r²SCAN predicts that the complex formed by a vacant B site and a S atom occupying a N lattice site (VB–SN) in c-BN (charge -2) has an average net Bader charge of 3 nitrogen atoms at a distance of 2.0 Å from the defect centre of -2.19 e, an average net Bader charge of 3 boron atoms at a distance of 2.2 Å from the defect centre of 2.08 e, an average net Bader charge of 6 boron atoms at a distance of 2.6 Å from the defect centre of 2.20 e and an average net Bader charge of 3 boron atoms at a distance of 3.1 Å from the defect centre of 2.20 e.